auricupride (AuCu3), Pb at the Au position (PbAu), 1 out of 8 / GAM / average DOS within approximately ±0.4 eV of the Fermi level 0.278 states/eV per atom
Ta2WMoS8 in P3m1, As at the S position (AsS) (site 6 of 8), 1 out of 32 / HSE06+D3(BJ) / average DOS within approximately ±0.4 eV of the Fermi level 0.336 states/eV per atom
Mo2Ir3Co3 in P-6m2, Cu at the Co position (CuCo), 1 out of 9 / HSE06 / average DOS within approximately ±0.4 eV of the Fermi level 0.352 states/eV per atom / spin polarization around the Fermi energy 1.13 % / net spin magnetisation per cell 12.7 μB / maximum site-projected spin moment 2.054 μB
Zr5Pb3 in P63/mcm, neutral H in an interstitial position (H_i), cell size N_atoms = 32 / GGA-PBEsol / average DOS within approximately ±0.4 eV of the Fermi level 0.759 states/eV per atom
Zr5AlPb2 in C2/c, Ga at the Al position (GaAl), 1 out of 4 / GGA-PBEsol / average DOS within approximately ±0.4 eV of the Fermi level 0.952 states/eV per atom
HfZrMoN3 in P63mc, O at the N position (ON) (next to 3 Hf and 3 Mo), 1 out of 24 / r²SCAN / average DOS within approximately ±0.4 eV of the Fermi level 0.412 states/eV per atom
V3Mo in Fm-3m / LDA / average DOS within approximately ±0.4 eV of the Fermi level 1.400 states/eV per atom
TiTa in P4/mmm, neutral Ta monovacancy (VTa) (14-fold site), cell size N_atoms = 32 / TASK / average DOS within approximately ±0.4 eV of the Fermi level 1.298 states/eV per atom
Hf5In3 in P63/mcm, neutral Hf self-interstitial (Hf_i), cell size N_atoms = 32 / TM / average DOS within approximately ±0.4 eV of the Fermi level 0.898 states/eV per atom
Mg8AuAl2 in Immm / r²SCAN / average DOS within approximately ±0.4 eV of the Fermi level 0.312 states/eV per atom
Pt2NiCu5 in Pmmm, neutral Cu monovacancy (VCu) (site 3 of 4), cell size N_atoms = 32 / GGA-PBEsol / average DOS within approximately ±0.4 eV of the Fermi level 0.965 states/eV per atom
La3RhAg2In3 in P31m / WC / average DOS within approximately ±0.4 eV of the Fermi level 0.897 states/eV per atom